PdCo7Si2Ge2 in Pm by DFT-r2SCAN => average DOS within approximately ±0.4 eV of the Fermi level 0.618 states/eV per atom, spin polarization near the Fermi level -41.17 %, maximum local spin moment 1.283 μ_B